a-W–N (79 at.% W and 21 at.% N)
functional: r2SCAN meta-GGA
remark: a learned potential made the glass; some cells are partly ordered
harmonic lattice specific heat C_V at 500 K: 0.160 J/g·K
harmonic lattice specific heat C_V at 600 K: 0.162 J/g·K

a-SiAlCaOx (Si:Al:Ca = 50:37:13)
functional: r2SCAN with HSE06's shift
remark: a learned potential made the glass
calculated Tauc optical gap: 6.476 eV
refractive index n at λ = 633 nm: 1.578